{"formula": "TaRuSb", "sg": "F-43m", "xc": "PET-OMat-S+D3(BJ) (machine-learned potential)", "G_Hill [GPa]": 58.94, "E_VRH [GPa]": 161.8, "C11 [GPa]": 286.8, "C12 [GPa]": 173.7, "C44 [GPa]": 60.61, "Poisson's ratio νH in the Hill approximation": 0.372}
{"formula": "ZrSi₃C₂Ge₂", "sg": "R3m", "case": "at 4 gigapascals", "xc": "BLYP", "mean density of states in a window of roughly ±0.2 eV centred on EF [states/eV per atom]": 0.366}
{"formula": "Ga₃Al₃N₅P", "sg": "P3m1", "xc": "PBEsol", "volume [Å^3/atom]": 12.3}
{"formula": "cubic CdS", "sg": "F4̄3m", "measured": "band gap = 2.42 eV (sphalerite, 298 K)", "xc": "HSE06", "calculated band-gap energy [eV]": 2.18}